First-principles data

We ran DFT-r2SCAN on crystalline Mo3TaN4 in contact with Al2O3, with 7 interfacial O atoms per nm² (remark: a learned potential made the glass; this method failed its lab check) and found that its metal gate effective work function is 5.614 eV.
When the PbZrO3–KTaxNb1−xO3 (x = 0.75) heterointerface grown on BiScO3(001) is calculated with a dielectric-dependent hybrid+SOC, the valence band offset (first layer relative to the second layer) is 0.847 eV, the theoretical band gap Eg of the first layer is 3.343 eV and the theoretical band gap Eg of the second layer is 3.378 eV.
We ran r2SCAN with hybrid band edges on amorphous B0.9Ti0.1O1.55 on GaN (remark: a learned potential made the glass) and found that its valence band offset (barrier for holes) is 2.573 eV.
When P63/mmc NbSe2(0001) on P41212 SiO2(001) is calculated with r2SCAN+rVV10 (remark: this method failed a lab check: work of separation), the separation work is 0.68 J/m^2.
When trigonal Zr5Te6(11-20)/orthorhombic Ba2ZnAs2(010) is calculated with r2SCAN+rVV10 with HSE06 band edges (remark: this method failed a lab check: a barrier's change between two metals on one substrate), the Schottky barrier to the conduction band is 0.07 eV and the Schottky barrier to the valence band is 1.05 eV.
We ran r2SCAN+rVV10 on the AgMg(110)/B-ended W2B(001) interface and found that its ideal work of separation (W_sep) is 2.59 J/m^2, its interfacial work of adhesion (bounded above by 2γ of the metal) is 2.18 J/m^2, its Young contact angle θY is 0 ° and its interlayer distance at the interface is 1.65 Å.
We ran r2SCAN+rVV10 on monoclinic Nb2Se3(10-1) deposited on half-Heusler TaRuSb(110) and found that its shortest nearest-neighbor distance across the interface is 2.51 Å and its interface dipole Δ is 0.66 eV.
When an Ir2Si/AlGaN2(000-1) Schottky junction is calculated with r2SCAN with HSE06 band edges (remark: this method failed its lab check), the Schottky barrier to the conduction band is 1.62 eV and the Schottky barrier to the valence band is 2.57 eV.
We ran r2SCAN+rVV10 on tetragonal Nb4O5(101) deposited on hexagonal Li3P(10-11) (remark: this method failed a lab check: work of separation) and found that its separation work is 2.12 J/m^2.
When the trigonal Ge2Sb2Te5(0001)/tetragonal Bi2O2Se(103) heterojunction is calculated with r2SCAN+rVV10 with HSE06 band edges, the valence band offset (film relative to the substrate) is 0.65 eV.
We ran DFT-r2SCAN on P in place of Si at the interface of SiO2 on Si(111), graded model (0.65×10¹⁴ per cm²) (remark: a nearly equal site gives another shift; includes band bending; an idealized interface; this method failed its lab check) and found that its upward shift of the SiO2 band edges relative to silicon caused by the dopant is -0.49 eV.
We ran r2SCAN+rVV10 on orthorhombic SiSe2(110) deposited on orthorhombic CsPbBr3(010) and found that its separation work is 0.23 J/m^2, its shortest nearest-neighbor distance across the interface is 3.45 Å and its interface dipole Δ is -0.40 eV.
When a TiSi/3C-SiC(110) Schottky junction is calculated with DFT-r2SCAN, the γ_int is 2.59 J/m^2.
We ran r2SCAN+rVV10 with HSE06 band edges on the tetragonal CuGaTe2(110)/tetragonal InGaAs2(100) [zincblende (110)] heterojunction (remark: not checked against measurements) and found that its valence band offset (film relative to the substrate) is 0.11 eV and its conduction band offset (film relative to the substrate) is 0.75 eV.
When the 1L MoSe2/Ti(11-20) interface is calculated with r2SCAN+rVV10 (remark: the sheet didn't stay whole), the Wad (unrelaxed) is 3.621 J/m^2, the equilibrium interlayer distance deq is 1.964 Å, the work function Φ of the contact is 3.288 eV and the shift of the vacuum level caused by the 2D overlayer is 1.423 eV.
We ran a dielectric-dependent hybrid+SOC on the LaScO3–PbHfO3 heterointerface grown on PbHfO3(001) and found that its valence band offset (first layer relative to the second layer) is -0.811 eV, its theoretical band gap Eg of the first layer is 6.088 eV and its theoretical band gap Eg of the second layer is 3.484 eV.